Calculated properties

Within SevenNet-0 (machine-learned potential), YFe2Ge2 (space group No. 139) is found to have an atomic volume of 16.2 Å³/atom.
Within DFT-HSE06, Sr3Ca3Ga4P8 (space group C2) is found to have an atomic volume of 23.7 Å³/atom.
Within r²SCAN+rVV10, Cu7Si (space group No. 71) is found to have an atomic volume of 11.4 Å³/atom.
PtNi2B (space group No. 63) was studied in HSE12+SOC, where its atomic volume equals 10.3 Å³/atom.
Within PET-OMat-S (machine-learned potential), Ni3PtTiSi3 (space group No. 35) is found to have an atomic volume of 12.8 Å³/atom.
Within MACE-MPA-0 (machine-learned potential), MgCd3Zn2Te3Se3 (space group No. 8) is found to have an atomic volume of 30.6 Å³/atom.
Within DFT-PBEsol, BaScSi (space group No. 129) is found to have an atomic volume of 28.1 Å³/atom.
Within DFT-r2SCAN, Cu3AgPb2Te6 (space group No. 1) is found to have an atomic volume of 30.9 Å³/atom.
Within DFT-PBEsol, GaAlAsSb (space group No. 8) is found to have an atomic volume of 20.4 Å³/atom.
Y2GaSi2 (space group Immm) was studied in DFT-PBEsol, where its atomic volume equals 19.8 Å³/atom.
Within DFT-PBEsol, HfNb2Ge (space group Cmcm) is found to have an atomic volume of 17.8 Å³/atom.
CdMgZn4O6 (space group No. 8) was studied in MACE-MPA-0+D3(BJ) (machine-learned potential), where its atomic volume equals 12.7 Å³/atom.
Within DFT-PBEsol, PdNi2 (space group P-3m1) is found to have an atomic volume of 12.0 Å³/atom.
TiVMoCo (space group F-43m) was studied in MACE-MPA-0 (machine-learned potential), where its atomic volume equals 13.7 Å³/atom.
Within OFR2, Ta4Nb2Mo (space group No. 65) is found to have an atomic volume of 17.8 Å³/atom.
Within r²SCAN+rVV10, RbAuS2 (space group No. 127) is found to have an atomic volume of 25.9 Å³/atom.